Calculated properties

Compound  Symmetry  Case  Method  Remark  Magnetization M [μB/atom]
Fe2Ir3Zn  P4/mmm  (110) surface, 3.8 Å film  PBEsol  -  0.84
Ni7Fe5  No. 65  -  r²SCAN  -  1.59
Co3Pt3Ni2  Immm  (100) surface, 5.4 Å film  PBEsol  -  1.07
Ni2DyP2  No. 139  -  HISS  -  1.00
monoclinic cobalt metagermanate  -  (001) surface, 7.4 Å thick layer  PBEsol  -  0.60
Fe3Pt2  I4/mmm  (001) surface, 9.2 Å film  r²SCAN  -  2.08
UCs2I2Br4  No. 139  -  AM05+U+SOC  -  0.16
RuRb2I6  No. 225  (111) surface, 19.1 Å thick layer  PBEsol  -  0.22
PdFeOTe  P4/nmm  (101) surface, 7.0 Å film  HISS  -  1.08
Ru2MnAs  No. 225  (110) surface, 6.3 Å thick layer  HSE06  -  0.95
CoAs2O6  P-31m  (10-11) surface, 12.1 Å film  EV93  not the ground state  0.33
BaYb2NiO5  Immm  (100) surface, 3.7 Å film  PBEsol+SOC  4f moments left out  0.22